Calculated properties

Within Hartree-Fock, Li2SnGeS4 (Cm) (-1.5% biaxial strain in the (100) plane, other dimensions held) is found to have a computed smallest direct gap of 8.402 eV.
Within DFT-r2SCAN, C3H6MoN2O6 (P21/m) (at 3 GPa) is found to have a computed smallest direct gap of 2.936 eV.
Within BEEF-vdW, H1 Na1 Se1 (P21/m, #11) is found to have a computed smallest direct gap of 2.529 eV.
Within HSE06@PBE, Cd1 S1 (P63mc, #186) is found to have a computed smallest direct gap of 2.061 eV. As measured, Cd1 S1 (sphalerite, F-43m) has a band gap of 2.42 eV (298 K).